Simulation summary

We ran r2SCAN+rVV10 on InSn₂Cl₅ (P2₁/c) and found that its formation energy is -1.17 eV per atom.

When CoVO₃ (P1̄) is calculated with r2SCAN+U, the formation energy is -2.00 eV per atom.

When ScRu₂Si₂ (I4/mmm) is calculated with PBEsol, the formation energy is -0.81 eV per atom.

When NiP₈ (C2/m) is calculated with r2SCAN+rVV10, the formation energy is -0.09 eV per atom.

When cesium bismuth molybdate (CsBiMo₂O₈) (Pccm) is calculated with r2SCAN, the formation energy is -2.06 eV per atom.

We ran r2SCAN on Pb₃Ga₄O₆(PO₄)₂ (P321) and found that its formation energy is -2.03 eV per atom.

When Li₆AgSi₂ (P3̄m1) is calculated with r2SCAN, the formation energy is -0.17 eV per atom.

We ran r2SCAN on V₂RuSi (F4̄3m) and found that its formation energy is -0.55 eV per atom.